{"formula": "oxygen vacancy (V_O) in the vicinity of the Al2O3/GaN(0001) interface", "case": "GaN(0001)/a-Al2O3, Ga face, interface 1, 2.7 Å into a-Al2O3, site coordinated by 3 Al", "xc": "TASK", "remark": "one site in one model; one charge is only metastable; includes a wider rearrangement of the stack; the carrier is trapped on other atoms nearby; not converged with the cell's size; a lower structure may be missing; the same calculation in HSE06 missed its lab check", "+2/+1 trap level above the GaN valence band edge [eV]": 3.45}
{"formula": "O vacancy with added H near the interface of SiO2 on the polar faces of GaN", "case": "0.7 Å deep in a-SiO2 on Ga-face GaN (0001), interface 1", "xc": "TASK", "remark": "one site in one model; a metastable level in HSE06; the same calculation in HSE06 missed its lab check", "+1/0 trap level above the GaN valence band edge [eV]": 2.22}
{"formula": "H_i at the Si3N4/GaN interface for both polarities of GaN", "case": "5.4 Å into the GaN from interface 2, the N face, (000-1), of GaN against Si3N4, bonded to 1 Ga + 1 N at charge +1, bonded to 3 Ga at charge -1", "xc": "hybrid DFT (HSE06)", "remark": "one site in one model; a metastable level; the H stays a proton, with its electrons on the stack's own atoms; this method missed its lab check", "0/-1 trap level above the GaN valence band edge [eV]": 2.03, "E_c − E(0/-1), GaN [eV]": 1.18, "(0/-1) charge transition level above the a-Si3N4 VBM [eV]": 1.78, "CTL (0/-1) depth below the a-Si3N4 CBM [eV]": 2.66}
{"formula": "near-interface H interstitial at coherently strained Al0.25Ga0.75N on GaN(0001)", "case": "2.5 Å into the Al0.25Ga0.75N from interface 1, the Ga face, (0001), of GaN against Al0.25Ga0.75N, bonded to 1 Ga + 1 N at charge +1, bonded to 1 Al + 2 Ga at charge -1", "xc": "hybrid DFT (HSE06)", "remark": "one site in one model; a metastable level; this method missed its lab check", "0/-1 trap level above the GaN valence band edge [eV]": 1.96, "E_c − E(0/-1), GaN [eV]": 1.25, "0/-1 trap level above the Al0.25Ga0.75N valence band edge [eV]": 2.16, "E_c − E(0/-1), Al0.25Ga0.75N [eV]": 1.56}